[LDA] WAgNi4 in F-43m: electronic density of states near the Fermi level (within about 0.2 eV) = 0.948 states/eV per atom
[PET-OMat-S (machine-learned potential)] Ir2Cu2Pd in R-3m: C44 = 73.57 GPa, Poisson's ratio from the Hill-averaged bulk and shear moduli = 0.304, polycrystalline longitudinal sound velocity = 4.773 km/s, transverse wave speed cT in a polycrystalline solid = 2.534 km/s, Debye temperature from elastic constants = 351.6 K
[LDA] O6PbSnTi2 in I4mm (remark: doubtful: it includes the strain energy of another functional's geometry): E_f = -2.67 eV atom⁻¹
[HSEsol] GeNbTi in I4/mmm: electronic density of states near the Fermi level (within about 0.2 eV) = 0.442 states/eV per atom